Simulation summary

r2SCAN+SOC gives the (0001) surface of InAu3Sn3 (space group R-3) (11.9 Å film) (remark: doubtful: it includes the strain energy of another functional's geometry) a surface energy of 0.38 J/m².
SevenNet-l3i5 (machine-learned potential) predicts that the (110) surface of In2AsBi (space group I-42d) (6.9 Å film) has a surface energy of 0.30 J/m².
DFT (PBEsol) gives a (100) slab of VPt7 intermetallic (space group I4/mmm, #139) (film thickness 5.8 Å) a surface energy of 2.40 J/m².
DFT (PBEsol) gives the (100) surface of AgCu5 (space group Cmmm) (10.9 Å film) a surface energy of 1.60 J/m².
DFT (PBEsol) predicts that a (110) slab of PdAsO4 (space group I4_1md, #109) (film thickness 9.2 Å) has a surface energy of 0.39 J/m².
DFT (PBEsol) gives a (001) slab of strontium lanthanum silver selenide SrLaAgSe3 (space group P2_1/m, #11) (film thickness 9.7 Å) a surface energy of 0.42 J/m².
DFT (PBEsol) predicts that the (010) surface of Sc2Mn2Ga2C (space group C2/m) (6.6 Å film) has a surface energy of 2.13 J/m².
DFT (PBEsol) gives the (010) surface of Au3GaSn (space group P21/m) (4.2 Å film) a surface energy of 0.70 J/m².
DFT (PBEsol) gives a (100) slab of Ti3In intermetallic (space group I4/mmm, #139) (film thickness 8.0 Å) a surface energy of 1.83 J/m².
PET-MAD-S 1.6 (machine-learned potential) predicts that a (001) slab of MgTiZn intermetallic (space group P4/nmm, #129) (film thickness 10.3 Å) has a surface energy of 0.92 J/m².
r2SCAN meta-GGA gives a (010) slab of ScZnSn intermetallic (space group Pnma, #62) (film thickness 4.3 Å) a surface energy of 1.06 J/m².
DFT (PBEsol) predicts that a (110) slab of pyrite-type ZnO2 (film thickness 5.2 Å) has a surface energy of 1.39 J/m².
HISS predicts that a (11-20) slab of BaLaAu4 intermetallic (space group P6/mmm, #191) (film thickness 4.8 Å) (remark: doubtful: it includes the strain energy of another functional's geometry) has a surface energy of 0.81 J/m².
HSE06 hybrid DFT gives the (001) surface of PdHg (space group P213) (13.0 Å film) (remark: doubtful: it includes the strain energy of another functional's geometry) a surface energy of 0.70 J/m².
PET-OMat-S (machine-learned potential) predicts that a (0001) slab of MgAg3Ga3 intermetallic (space group R-3, #148) (film thickness 10.4 Å) has a surface energy of 0.80 J/m².
DFT (PBEsol) gives the (100) surface of B19 TiAu (space group Pmma) (13.8 Å film) a surface energy of 1.81 J/m².
r2SCAN meta-GGA predicts that the (010) surface of Zr2RhAu6 (space group C2/m) (3.8 Å film) has a surface energy of 1.41 J/m².
DFT (PBEsol) gives a (11-20) slab of YZrCu2Ga2 intermetallic (space group P-6m2, #187) (film thickness 8.5 Å) a surface energy of 1.81 J/m².
r2SCAN+rVV10 predicts that the (100) surface of Sc2NiCu6 (space group C2/m) (10.9 Å film) has a surface energy of 2.16 J/m².
r2SCAN meta-GGA gives a (10-10) slab of Sc4Pd2CuIn intermetallic (space group R-3m, #166) (film thickness 6.8 Å) a surface energy of 1.40 J/m².
PET-OMat-S (machine-learned potential) predicts that a (101) slab of La5PtZn4 intermetallic (space group P4/mmm, #123) (film thickness 14.5 Å) has a surface energy of 0.72 J/m².
DFT (PBEsol) predicts that a (100) slab of BiRaO2I (space group Cmcm, #63) (film thickness 9.2 Å) has a surface energy of 0.86 J/m².
MACE-MPA-0 (machine-learned potential) gives a (101) slab of FeSn4 intermetallic (space group P4/mcc, #124) (film thickness 8.5 Å) a surface energy of 0.51 J/m².
SG4 predicts that a (010) slab of ordered RbAuSe0.5Te0.5 (space group Amm2, #38) (film thickness 3.5 Å) (remark: doubtful: it includes the strain energy of another functional's geometry) has a surface energy of 0.16 J/m².